{"compound": "Ga₂O₃ in the amorphous state", "system": "O atom (bonded to 3 Ga; 3.57 Å from the defect) at interstitial H (charge -1; as H on metal; nearest metals Ga at 1.7 Å, Ga at 1.8 Å, Ga at 2.6 Å, Ga at 2.9 Å and Ga at 3.2 Å)", "method": "r2SCAN", "remark": "not checked against measurements; a learned potential made the glass; usually not the lowest form at this charge; without the cell's charged background, about 0.2 eV higher per unit of positive charge; with the core hole its sign may differ", "initial-state oxygen 1s core-electron binding energy minus its mean value in the film without defects [eV]": -0.18, "O 1s BE shift (initial state only, same atom, defective minus pristine) [eV]": -0.96}
{"compound": "amorphous 1:4:1 indium-gallium-zinc oxide", "system": "O atom (bonded to 1 In and 2 Ga; 2.90 Å from the defect) at an O vacancy (charge +2; the missing O was bonded to 1 In and 2 Ga; nearest metals Ga at 2.1 Å, In at 2.1 Å, Ga at 2.6 Å, Ga at 3.0 Å and In at 3.5 Å)", "method": "r2SCAN", "remark": "not checked against measurements; a learned potential made the glass; without the cell's charged background, about 0.2 eV higher per unit of positive charge; with the core hole its sign may differ", "initial-state oxygen 1s core-electron binding energy minus its mean value in the film without defects [eV]": 0.22, "O 1s BE shift (initial state only, same atom, defective minus pristine) [eV]": -0.04}
{"compound": "melt-quenched amorphous InGaZnO₄ (quench rate 3 K/ps)", "system": "O atom (bonded to 3 Ga; 3.09 Å from the defect) at an O vacancy holding one H (charge -1; as H on metal; the missing O was bonded to 2 In and 1 Zn; nearest metals In at 1.8 Å, In at 1.9 Å, Zn at 2.2 Å, Ga at 3.3 Å and Zn at 3.5 Å)", "method": "r2SCAN", "remark": "not checked against measurements; a learned potential made the glass; it may ionize in a larger cell; metals trap two of the electrons, and in HSE06 such forms are almost never as stable as charge +1; without the cell's charged background, about 0.2 eV higher per unit of positive charge; with the core hole its sign may differ", "initial-state oxygen 1s core-electron binding energy minus its mean value in the film without defects [eV]": 0.36, "O 1s BE shift (initial state only, same atom, defective minus pristine) [eV]": 0.03}
{"compound": "amorphous In-Zn mixed oxide with a molar In-to-Zn ratio of 2:1", "system": "O atom (bonded to 3 In and 1 Zn; to 2 In and 1 Zn without the defect; 2.91 Å from the defect) at an O vacancy holding two H (charge 0; as two H on metals; the missing O was bonded to 4 In; nearest metals In at 1.7 Å, In at 2.4 Å, In at 2.4 Å, In at 2.8 Å and Zn at 3.7 Å)", "method": "r2SCAN", "remark": "not checked against measurements; a learned potential made the glass; includes a lasting rearrangement of the glass; with the core hole its sign may differ", "initial-state oxygen 1s core-electron binding energy minus its mean value in the film without defects [eV]": 0.06, "O 1s BE shift (initial state only, same atom, defective minus pristine) [eV]": 0.24}
{"compound": "amorphous In-Ga mixed oxide with a molar In-to-Ga ratio of 2:1", "system": "O atom (bonded to 2 In and 1 Ga; 3.05 Å from the defect) at interstitial H (charge -1; as H on metal; nearest metals In at 1.9 Å, In at 1.9 Å, Ga at 2.3 Å, In at 3.2 Å and Ga at 3.3 Å)", "method": "r2SCAN", "remark": "not checked against measurements; a learned potential made the glass; usually not the lowest form at this charge; without the cell's charged background, about 0.2 eV higher per unit of positive charge; with the core hole its sign may differ", "initial-state oxygen 1s core-electron binding energy minus its mean value in the film without defects [eV]": -0.22, "O 1s BE shift (initial state only, same atom, defective minus pristine) [eV]": -0.14}
{"compound": "amorphous In-Zn mixed oxide with a molar In-to-Zn ratio of 1:2", "system": "O atom (bonded to 3 In; to 2 In and 2 Zn without the defect; 1.76 Å from the defect) at an O vacancy with two H 4.3 Å away (charge 0; as two H on metals; the missing O was bonded to 4 In; the metals nearest to the vacant site are In at 2.2 Å, In at 2.7 Å, In at 2.7 Å, In at 2.9 Å and Zn at 3.0 Å)", "method": "r2SCAN", "remark": "not checked against measurements; a learned potential made the glass; includes a lasting rearrangement of the glass; with the core hole its sign may differ", "initial-state oxygen 1s core-electron binding energy minus its mean value in the film without defects [eV]": -0.29, "O 1s BE shift (initial state only, same atom, defective minus pristine) [eV]": -0.63}
{"compound": "amorphous In-Ga mixed oxide with a molar In-to-Ga ratio of 1:2", "system": "O atom (bonded to 3 Ga; 2.95 Å from the defect) at interstitial H (charge -1; as a hydroxyl; nearest metals Ga at 2.4 Å, Ga at 2.6 Å, In at 2.7 Å, Ga at 2.9 Å and In at 2.9 Å)", "method": "r2SCAN", "remark": "not checked against measurements; a learned potential made the glass; metals trap two of the electrons, and in HSE06 such forms are almost never as stable as charge +1; includes a lasting rearrangement of the glass; without the cell's charged background, about 0.2 eV higher per unit of positive charge; with the core hole its sign may differ", "initial-state oxygen 1s core-electron binding energy minus its mean value in the film without defects [eV]": 0.07, "O 1s BE shift (initial state only, same atom, defective minus pristine) [eV]": 0.53}
{"compound": "amorphous In-Ga-Zn oxide (In:Ga:Zn = 5:1:3)", "system": "O atom (bonded to 2 In and 1 Zn; 2.89 Å from the defect) at an O vacancy with one H 2.5 Å away (charge -1; as H on metal; the missing O was bonded to 3 In and 1 Zn; the metals nearest to the vacant site are In at 1.6 Å, In at 1.8 Å, Zn at 2.7 Å, In at 2.7 Å and In at 3.3 Å)", "method": "r2SCAN", "remark": "not checked against measurements; a learned potential made the glass; metals trap two of the electrons, and in HSE06 such forms are almost never as stable as charge +1; without the cell's charged background, about 0.2 eV higher per unit of positive charge; with the core hole its sign may differ", "initial-state oxygen 1s core-electron binding energy minus its mean value in the film without defects [eV]": -0.56, "O 1s BE shift (initial state only, same atom, defective minus pristine) [eV]": 0.00}
{"compound": "amorphous In-Ga-Zn oxide (In:Ga:Zn = 1:1:2)", "system": "O atom (bonded to 4 In; 2.95 Å from the defect) at an O vacancy with one H 4.3 Å away (charge -1; as H on metal; the missing O was bonded to 2 In and 2 Zn; the metals nearest to the vacant site are In at 1.7 Å, Zn at 1.9 Å, Zn at 2.0 Å, Zn at 2.6 Å and Zn at 3.3 Å)", "method": "r2SCAN", "remark": "not checked against measurements; a learned potential made the glass; it may ionize in a larger cell; metals trap two of the electrons, and in HSE06 such forms are almost never as stable as charge +1; includes a lasting rearrangement of the glass; without the cell's charged background, about 0.2 eV higher per unit of positive charge; with the core hole its sign may differ", "initial-state oxygen 1s core-electron binding energy minus its mean value in the film without defects [eV]": 0.02, "O 1s BE shift (initial state only, same atom, defective minus pristine) [eV]": -0.11}
{"compound": "amorphous In-Ga oxide (In:Ga = 1:5)", "system": "O atom (neighbours Ga at 1.81 Å (which has 4 O), Ga at 2.01 Å (6 O), In at 2.22 Å (3 O); 3.68 Å from the defect) at an O vacancy holding one H (charge -1; as H on metal; the missing O was bonded to 1 In and 2 Ga; nearest metals Ga at 1.6 Å, Ga at 2.0 Å, In at 2.2 Å, Ga at 3.3 Å and Ga at 3.3 Å)", "method": "r2SCAN", "remark": "not checked against measurements; a learned potential made the glass; metals trap two of the electrons, and in HSE06 such forms are almost never as stable as charge +1; without the cell's charged background, about 0.2 eV higher per unit of positive charge; with the core hole its sign may differ", "initial-state oxygen 1s core-electron binding energy minus its mean value in the film without defects [eV]": -0.44, "O 1s BE shift (initial state only, same atom, defective minus pristine) [eV]": -0.42}
{"compound": "amorphous 1:3:6 indium-gallium-zinc oxide", "system": "O atom (bonded to 2 Ga and 1 Zn; 2.94 Å from the defect) at an O vacancy (charge 0; the missing O was bonded to 2 Ga and 2 Zn; nearest metals Ga at 1.5 Å, Zn at 1.6 Å, Zn at 2.3 Å, Ga at 2.7 Å and Ga at 3.5 Å)", "method": "r2SCAN", "remark": "not checked against measurements; a learned potential made the glass; with the core hole its sign may differ", "initial-state oxygen 1s core-electron binding energy minus its mean value in the film without defects [eV]": 0.23, "O 1s BE shift (initial state only, same atom, defective minus pristine) [eV]": -0.27}
{"compound": "amorphous In-Ga mixed oxide with a molar In-to-Ga ratio of 3:1", "system": "O atom (bonded to 3 In; 3.08 Å from the defect) at interstitial H (charge -1; as H on metal; nearest metals In at 1.8 Å, In at 2.0 Å, Ga at 2.9 Å, In at 3.1 Å and In at 3.3 Å)", "method": "r2SCAN", "remark": "not checked against measurements; a learned potential made the glass; usually not the lowest form at this charge; without the cell's charged background, about 0.2 eV higher per unit of positive charge; with the core hole its sign may differ", "initial-state oxygen 1s core-electron binding energy minus its mean value in the film without defects [eV]": -0.39, "O 1s BE shift (initial state only, same atom, defective minus pristine) [eV]": 0.16}